1. AlTa$_2$TiC$_2$ (P6$_3$/mmc), in the TiMo$_2$AlC$_2$ lattice: rev-vdW-DF2 density of states within about 0.4 eV of the Fermi level 0.256 states/eV per atom
2. SnInCu (P4$_2$/mmc): r2SCAN resistivity from phonons at 300 K (in the basal plane) 7.886 μΩ cm, resistivity from phonons at 300 K (along c) 8.841 μΩ cm, electron-phonon coupling constant λ 0.410, electrons' mean free path at 300 K 13.38 nm
3. Cu$_3$TlSeS (C2/m): HISS electron effective mass 0.37 electron masses
4. RhInO4 (P21/c): r2SCAN (remark: without LO-TO splitting) highest zone-center phonon 692 cm⁻¹
5. MoSnS$_3$Te (P3m1), at a pressure of 4 GPa: HSE06+D3(BJ) theoretical band gap 0.00 eV
6. AuC$_2$N$_3$ (Cmcm), (001) biaxial strain, ε$_∥$ = +2.4%, ε$_⊥$ = 0: HSE06+D3 theoretical band gap 3.79 eV
7. IrKCs$_2$H$_6$ (Fm$\bar{3}$m): vdW-DF2 volume 18.2 Å³ per atom
8. ZnTe (R3m): r2SCAN static dielectric constant 10.2; vs experiment: ZnTe (sphalerite, F-43m): static permittivity 9.67